First-principles data

| Crystal | Symmetry | Case | Functional | Result |
|---|---|---|---|---|
| ordered In<sub>0.5</sub>Ga<sub>0.5</sub>As | - | As knock-on, CuAu-ordered zinc blende structure, bonded to 2 Ga and 2 In, 144-atom cell at 0 K, kicked along [-1 0.89 0.53], 12° from pointing at a bonded neighbour, on a line that passes 0.5 Å from the Ga atom 2.4 Å ahead, one trajectory after a recoil of 10.9 eV | r2SCAN molecular dynamics | PKA displacement at t = 7.3 fs 0.38 Å; PKA displacement at t = 9.52 fs 0.49 Å; PKA displacement at t = 11.85 fs 0.60 Å; PKA displacement at t = 20.59 fs 0.91 Å; PKA displacement at t = 27.65 fs 1.01 Å; PKA displacement at t = 40.87 fs 1.05 Å |
| WSe<sub>2</sub> | - | Se knock-on, 2H polytype, bonded to 3 W, 150-atom cell at 0 K, at r2SCAN+rVV10's lattice, kicked about 3° off [10-10], 65° from pointing at a bonded neighbour, on a line that passes 1.5 Å from the W atom 3.9 Å ahead, one trajectory after a recoil of 51.4 eV | r2SCAN molecular dynamics | PKA displacement at t = 695.35 fs 6.42 Å; PKA displacement at t = 1040.34 fs 6.70 Å |
| MoS<sub>2</sub> | - | Mo knock-on, 2H polytype, bonded to 6 S, 150-atom cell at 0 K, at r2SCAN+rVV10's lattice, kicked along [1 -0.71 -0.29 -0.73], 24° from pointing at a bonded neighbour, on a line that passes 1.0 Å from the S atom 2.2 Å ahead, one trajectory after a recoil of 20.6 eV | r2SCAN molecular dynamics | PKA displacement at t = 70.85 fs 2.59 Å; PKA displacement at t = 100.66 fs 3.18 Å; PKA displacement at t = 155.01 fs 3.68 Å; PKA displacement at t = 227.6 fs 3.61 Å; PKA displacement at t = 341 fs 3.29 Å; PKA displacement at t = 509.85 fs 2.94 Å |
| InP | F-43m, no. 216 | P knock-on, bonded to 4 In, 144-atom cell at 0 K, kicked about 3° off [111], 68° from pointing at a bonded neighbour, on a line that passes 2.2 Å from the In atom 4.4 Å ahead, one trajectory after a recoil of 9.09 eV | r2SCAN molecular dynamics | PKA displacement at t = 39.33 fs 2.43 Å; PKA displacement at t = 62.14 fs 3.06 Å; PKA displacement at t = 88.23 fs 3.41 Å; PKA displacement at t = 129.97 fs 3.73 Å; PKA displacement at t = 192.58 fs 3.82 Å; PKA displacement at t = 291.71 fs 2.99 Å |
| WS<sub>2</sub> | - | S knock-on, 2H polytype, bonded to 3 W, 150-atom cell at 0 K, at r2SCAN+rVV10's lattice, kicked along [-1 0.04 0.96 0.42], 4° from pointing at a bonded neighbour, on a line that passes 0.2 Å from the W atom 2.4 Å ahead, one trajectory after a recoil of 17.2 eV | r2SCAN molecular dynamics | PKA displacement at t = 445.55 fs 5.30 Å; PKA displacement at t = 663.19 fs 5.65 Å; PKA displacement at t = 992.3 fs 5.06 Å |
| SiO2 | - | recoiling Si atom, α-quartz structure, bonded to 4 O, 180-atom cell at 0 K, kicked about 3° off [10-10], 50° from pointing at a bonded neighbour, on a line that passes 1.0 Å from the O atom 4.0 Å ahead, one trajectory after a recoil of 35.7 eV | r2SCAN molecular dynamics | PKA displacement at t = 37.56 fs 3.35 Å; PKA displacement at t = 56.36 fs 2.81 Å; PKA displacement at t = 82.23 fs 2.08 Å; PKA displacement at t = 124.34 fs 1.72 Å; PKA displacement at t = 185.31 fs 1.64 Å; PKA displacement at t = 276.85 fs 1.56 Å |
| Si<sub>2</sub>N<sub>2</sub>O | - | O knock-on, sinoite structure, axes c < b < a, bonded to 2 Si, 200-atom cell at 0 K, kicked about 3° off [010], 74° from pointing at a bonded neighbour, on a line that passes 1.6 Å from the Si atom 0.4 Å ahead, one trajectory after a recoil of 18.8 eV | r2SCAN molecular dynamics | PKA displacement at t = 2.99 fs 0.45 Å; PKA displacement at t = 3.74 fs 0.56 Å; PKA displacement at t = 6 fs 0.88 Å; PKA displacement at t = 8.33 fs 1.20 Å; PKA displacement at t = 12.53 fs 1.70 Å; PKA displacement at t = 18.79 fs 2.27 Å |